Calculated properties

CaBi2ZrO6 in R3
functional: v2-sregTM
m_e*: 0.91 mₑ